First-principles data

Task: estimate the PBEsol result for HfRe (Pm-3m) (cell parameters taken from TiRe).
Answer: density of states within about 0.2 eV of the Fermi energy 0.514 states/eV per atom, Fermi velocity averaged over the Fermi surface 9.436 10⁵ m/s, direction-averaged Drude plasma frequency 9.293 eV and ⟨ρλ⟩ (orientational average) 5.645 10⁻¹⁶ Ω m²

Q: What does r²SCAN+rVV10 give for LaAuGa6 (P4/mmm) (+1% biaxial strain in the (100) plane)?
A: The density of states within about 0.2 eV of the Fermi energy is 0.250 states/eV per atom.